First-principles data

Formula, Symmetry, Method, Calculated band gap [eV], lab value
Ba2Se4Si, Pnma, hybrid DFT (HSE06), 3.03, -
BeCdTe2, I-42d, hybrid DFT (HSE06), 2.66, -
Cs16Ag7In8GaCl48, Fm-3m, HSEsol, 2.19, -
RhSiSe, P21/c, G0W0 with spin-orbit coupling, 1.17, -
GaO3Sc, Pnma, hybrid DFT (HSE06), 6.22, -
CoH8LaLi2, P-3m1, hybrid DFT (HSE06), 2.61, -
Cd15Ga16SnO16N16, P1, evGW0, 1.23, -
MgCdZn2Be4Te8, P-4, DD-RSH-CAM with spin-orbit coupling, 2.85, -
Sr5AuBi3, P63/mcm, r²SCAN+rVV10, 0.00, -
Mg9PdSi10P20, P1, DFT (r2SCAN), 1.19, -
Si3C3H4, Imm2, hybrid DFT (HSE06), 3.51, -
CoGe2O6, P42/mnm, hybrid DFT (HSE06), 1.93, -
BeO7Pb2Si2, P-421m, DFT (r2SCAN), 3.71, -
Ra3BaSrO(O2)4, P4/nmm, hybrid DFT (HSE06), 3.93, -
AlP, P2/m, DFT (r2SCAN), 1.53, "AlP (F-43m): band gap 2.45 eV (300 K, indirect)"
Al2O3, C2/c, hybrid DFT (HSE06), 6.30, Al2O3 (phase not stated): band gap 9.0 eV (bulk)